Q: What does LDA give for rhombohedral nickel platinum selenide (Ni$_2$PtSe$_6$) (R$\bar{3}$) (remark: doubtful: it includes the strain energy of another functional's geometry)?
A: The mixing energy relative to NiSe$_2$ and PtSe$_2$ in the P$\bar{3}$m1 structure is 7.165 meV/atom.